When B on Si's site next to N on O's site in HfSiO4 (space group I41/amd) (in its lowest form at each charge) is calculated with DD-r2SCAN (remark: the supercell may bias an open shell's anisotropy; not checked against measurements), the change in formation energy per unit tensile biaxial strain in the (001) plane for charge state -1 with the Fermi level at the valence band maximum is 43 meV/%, the strain derivative of the defect formation energy for uniaxial stress along [100] (tensile strain positive), charge state -1, E_F at the VBM, minimum over defect orientations is -5 meV/% and the max. dE_f/dε over orientations (uniaxial stress ∥ [100], tensile ε > 0, q = -1, E_F = E_VBM) is 45 meV/%.
We ran r2SCAN on a Fe dopant on a Ga site complexed with a Li dopant on a Ga site in β-Ga2O3 (space group C2/m) (lowest-energy configuration for each charge state) (remark: the supercell may bias an open shell's anisotropy; not checked against measurements) and found that its change in formation energy per unit tensile biaxial strain in the (001) plane for charge state -1 with the Fermi level at the valence band maximum is 15 meV/% and its ∂E_form/∂ε for [100] uniaxial loading with free lateral relaxation, tensile strain positive, charge -1, Fermi energy at the VBM is -11 meV/%.